Computed values

We ran DFT (PBE) on Er$_{2}$PrMn$_{12}$ (No. 71) and found that its a is 3.956 Å, its lattice parameter b is 9.491 Å and its lattice constant c is 11.85 Å.
We ran DFT (PBEsol) on NaBiSeTe (No. 156) and found that its mass density is 5.164 g/cm3, its ⟨d$_{NN}$⟩ is 2.874 Å, its a is 5.059 Å, its lattice constant c is 6.362 Å and its average distance from the Bi site to its 4 nearest neighbors is 2.913 Å.
When YScAlN$_{3}$ (No. 156) is calculated with SevenNet-0+D3(BJ) (machine-learned potential) (remark: without LO-TO splitting), the highest optical phonon frequency at Γ is 696 cm^-1.
When In$_{4}$PbSi (No. 160) is calculated with r2SCAN+rVV10, the DOS within ~0.2 eV of E$_{F}$ is 0.382 states/eV per atom.
We ran GFN1-xTB (tight binding) on SnSi$_{4}$Ge$_{5}$ (No. 8) (uniaxial ε_[010] = +1.5%, ε$_{⊥}$ = 0) and found that its E$_{strained}$ − E$_{unstrained}$ is 2.041 meV per atom and its longitudinal stress in uniaxial tension (+) or compression (−) is 1.801 GPa.
We ran PBE+D3(BJ) on Ca$_{2}$PbSnF$_{8}$ (No. 99) and found that its electron band mass is 0.66 m0.
When La$_{2}$CrO$_{4}$ (No. 139) is calculated with DFT-LDA (remark: doubtful: it includes the strain energy of another functional's geometry), the formation energy per atom is -3.16 eV atom⁻¹.
We ran DFT (PBE) on antifluorite Na2S (Fm-3m) (+0.5% biaxial strain in the (001) plane) and found that its ε$_{s}$ is 7.0. Experiment gives unstrained Na2S (Fm-3m) a static permittivity of 5.
We ran revPBE on MgLa$_{2}$TiO$_{6}$ (No. 148) and found that its formation energy per atom is -3.19 eV atom⁻¹.
We ran MS2 on VHfCN (I-4m2) (on the lattice of TiHfCN) and found that its DOS within ~0.2 eV of E$_{F}$ is 0.444 states/eV per atom.
When GaB2N2As (P3m1) (at 5 GPa) is calculated with DFT-LDA, the mean atomic volume is 9.9 Å³/atom.
We ran PET-OMat-S+D3(BJ) (machine-learned potential) on silicon(IV) selenide (No. 136) and found that its lowest ω$_{opt}$(Γ) (< 0 if imaginary) is -111.6 cm^-1.
We ran revTPSS on CSi$_{4}$ (No. 166) and found that its DOS within ~0.2 eV of E$_{F}$ is 0.164 states/eV per atom.
When nitrate of potash-IV (+1% equibiaxial strain in (001)) is calculated with DFT-LDA, the longest O–neighbour distance in the first coordination sphere is 1.253 Å and the ε$_{zz}$ (z normal to the (001) plane) is -0.990 %.
We ran DFT (PBEsol) on alpha-cobalt metal (No. 194) (+2% axial strain in the [0001] direction) and found that its net spin moment is 1.58 μB/atom. In experiments on unstrained Co (P63/mmc), the saturation moment per atom is 1.7 μB (bulk).
We ran PET-MAD-S 1.6+D3(BJ) (machine-learned potential) on PbHgS$_{2}$ (No. 160) (under 1.5 GPa) and found that its mean atomic volume is 23.1 Å³/atom.
We ran DFT-LDA on AgSb2Au (Cmmm) and found that its longest Au–neighbour distance in the first coordination sphere is 3.215 Å.
When wurtzite lithium fluoride (+2% equibiaxial strain in (0001)) is calculated with WC, the E$_{strained}$ − E$_{unstrained}$ is 1.540 meV per atom and the average in-plane stress (tensile positive) is 1.063 GPa.
We ran PET-OMat-S (machine-learned potential) on Hf$_{3}$V$_{3}$Al$_{6}$C$_{10}$ (No. 164) and found that its mean atomic volume is 11.1 Å³/atom.
When perovskite barium zirconium trisulfide (No. 62) (+1% equibiaxial strain in (100)) is calculated with DFT (r2SCAN), the calculated energy band gap is 1.08 eV. Experimentally, unstrained BaZrS3 (perovskite, Pnma) has a band gap of 1.73 eV (direct, UV-Vis and photoluminescence).
We ran PET-OMat-S (machine-learned potential) on ZrTiMoN$_{3}$ (No. 156) and found that its mean atomic volume is 10.6 Å³/atom.
When SnSiC$_{2}$ (No. 115) is calculated with rSCAN, the lowest ω$_{opt}$(Γ) (< 0 if imaginary) is 241.3 cm^-1.
We ran WC on TaRu$_{3}$N$_{4}$ (No. 164) and found that its DOS within ~0.2 eV of E$_{F}$ is 0.827 states/eV per atom and its highest spin moment of any atom is 0.000 Bohr magnetons.
We ran DFT (PBE) on TlGaF$_{4}$ (No. 119) (remark: without LO-TO splitting) and found that its highest optical phonon frequency at Γ is 577 cm^-1.